Calculated properties

Mg3CdTi4N8 (No. 1)
functional: DFT (PBEsol)
remark: doubtful: the cell and its end members may not have kept one structure
mixing energy relative to CdTiN2 and MgTiN2 in the Pna21 structure: 38.71 meV/atom

MgCdTi2N4 (Pc)
functional: HSE06 hybrid DFT
remark: doubtful: the cell and its end members may not have kept one structure
mixing energy relative to CdTiN2 and MgTiN2 in the Pna21 structure: 19.05 meV/atom